First-principles data

1. ordered W₀.₅Mo₀.₅N (P6₃/mmc, No. 194), carbon replacing nitrogen, 1 in 16: vdW-DF2 (remark: doubtful: it includes the strain energy of another functional's geometry) substitution energy 0.23 eV
2. Hf6C5 (C2/m): r2SCAN lattice constant a 5.691 Å, lattice constant b 9.837 Å, lattice constant c 5.691 Å, β of the conventional cell 109.5 °
3. GeSb₂Se₂Te₂ (R3̄m, No. 166), arsenic replacing selenium, 1 in 8: LDA density of states within about 0.4 eV of the Fermi level 0.326 states/eV per atom
4. NbMoCN (P3m1): optB86b-vdW density of states within about 0.4 eV of the Fermi level 0.328 states/eV per atom